When intact adsorbed HfCp(NMe2)3 on bare Ta(110) (coverage 0.81 per nm²) is calculated with r2SCAN on r2SCAN+rVV10 geometries (remark: partly dissociated, with a bond stretched by over 18%), the work function with the adsorbate is 3.09 eV.

When the adsorbed product of the step N2H4 → NH2* + NH2* (N2H4 dissociates at its N-N bond) on bare (111)-oriented nickel surface (surface coverage 1.20 nm⁻²) is calculated with r2SCAN on r2SCAN+rVV10 geometries (remark: the product may have lower forms), the work function with the adsorbate is 4.04 eV.

We ran r2SCAN on r2SCAN+rVV10 geometries on intact adsorbed WCl6 on bare (111)-oriented rhodium surface (surface coverage 1.01 nm⁻²) (remark: at best metastable, as a reacted form is lower) and found that its work function with the adsorbate is 5.78 eV.

When reacted PCl3 (split into P (on W) and 3 × Cl (on W)) on bare W(110) (coverage 0.88 per nm²) is calculated with r2SCAN on r2SCAN+rVV10 geometries (remark: other products may be lower), the work function with the adsorbate is 4.67 eV.

We ran r2SCAN on r2SCAN+rVV10 geometries on reacted H2Se (split into HSe (on Ta) and H (on N)) on structurally distorted (100)-oriented cubic TaN with a bare surface (surface coverage 0.65 nm⁻²) (remark: the thin slab distorts; the surface is metastable, as it has a lower form; other products may be lower) and found that its work function with the adsorbate is 3.60 eV.

We ran r2SCAN on r2SCAN+rVV10 geometries on intact adsorbed phenol on clean (110) surface of NiAl (surface coverage 1.08 nm⁻²) and found that its work function with the adsorbate is 4.01 eV.

When reacted XeF2 (split into Xe (on Cu) and 2 × F (on Cu)) on bare (100)-oriented copper surface (surface coverage 0.99 nm⁻²) is calculated with r2SCAN on r2SCAN+rVV10 geometries (remark: other products may be lower), the work function with the adsorbate is 4.78 eV.

We ran r2SCAN on r2SCAN+rVV10 geometries on adsorbed atomic F on bare Co(0001) (coverage 1.19 per nm²) and found that its work function with the adsorbate is 5.13 eV.

We ran r2SCAN on r2SCAN+rVV10 geometries on reacted SF4 (split into F2S (on Ni) and 2 × F (on Si)) on bare (010) surface of NiSi (space group Pnma, b < a and b < c) (surface coverage 0.89 nm⁻²) (remark: the thin slab distorts; the surface is metastable, as it has a lower form; other products may be lower) and found that its work function with the adsorbate is 5.32 eV.

We ran r2SCAN on r2SCAN+rVV10 geometries on intact adsorbed CpH on (2×2)-O_fcc/Ir(111) at θ_O = 0.25 (surface coverage 0.98 nm⁻²) (remark: a bond of the surface opens) and found that its work function with the adsorbate is 4.71 eV.